According to PBEsol, rhombohedral GeMn₃Ta₂ (#166) (120-degree spin ordering) has a cell parameter a of 4.799 angstrom, a lattice parameter c of 11.97 angstrom, a volumetric mass density of 12.50 g/cc and a mean nearest-neighbour distance of 2.541 angstrom.
At the PBEsol level, Na2Ta2Se3S (P3m1) (remark: without LO-TO splitting) shows a highest Γ-point phonon frequency of 368 cm^-1.
According to LDA, orthorhombic B₄Fe₃Mn (#25) (remark: without LO-TO splitting) has a highest Γ-point phonon frequency of 756 cm^-1.
According to SCAN+rVV10, tetragonal GaHfMg₂ (#123) has a mean density of states in a window of roughly ±0.2 eV centred on EF of 0.409 states/eV per atom and a Fermi velocity averaged over the Fermi surface of 5.463 10⁵ m/s.
At the PBEsol level, tetragonal AgFeRh₂ (#123) (remark: not the ground state) shows a volumetric mass density of 11.29 g/cc, a mean nearest-neighbour distance of 2.558 angstrom, a cell parameter a of 2.684 angstrom, a lattice parameter c of 7.547 angstrom and an average nearest-neighbor distance at the 12-coordinate Rh site of 2.682 angstrom.
According to r2SCAN, NiCoPd3Al (P-6m2) has an enthalpy of formation of -0.25 eV per atom.
According to PET-OMAD-S (machine-learned potential), orthorhombic Al₄Ga₂P₇Sc (#44) has a mean atomic volume of 21.1 Å^3/atom.
At the sX-LDA level, Li2MgCdP2 (P-4m2) shows a me* of 0.31 m_e.
At the r2SCAN level, monoclinic Ge₃MoNb₂Si₃ (#5) shows an average nearest-neighbor distance at the 10-coordinate Mo site of 2.718 angstrom.
According to HSE06, NaCaP (F-43m) has an onset of the high-absorption region (α ≥ 10/μm) of 2.914 eV, a 589 nm reflectivity of 19.34 %, a n(589 nm) of 2.570, an Im(ñ) at 589 nm of 0.000, a n(193 nm) of 1.483 and an Im(ñ) at 193 nm of 1.449.
At the HSE06 level, tetragonal F₂FeSn₂Te₂ (#115) (remark: doubtful: the cell isn't fully relaxed) shows a calculated bandgap energy of 0.73 eV.
At the PBEsol level, tetragonal Ni₂ScTi (#123) shows a mean density of states in a window of roughly ±0.2 eV centred on EF of 1.024 states/eV per atom and a Fermi velocity averaged over the Fermi surface of 3.212 10⁵ m/s.
At the MACE-MPA-0+D3(BJ) (machine-learned potential) level, orthorhombic AgO₂Sb (#28) shows an enthalpy of formation of -0.94 eV per atom.
According to PBEsol, cubic AlMo₃ (#225) (cell parameters taken from Fe₃Al) has a mean nearest-neighbour distance of 2.462 angstrom and an average nearest-neighbor distance at the 8-coordinate Mo site of 2.462 angstrom.
According to rVV10, 1T-Sc2CCl2 (P-3m1) has a mean atomic volume of 18.3 Å^3/atom.
According to PBEsol, orthorhombic CdFeSi₅ (#40) has a mean density of states in a window of roughly ±0.4 eV centred on EF of 0.485 states/eV per atom.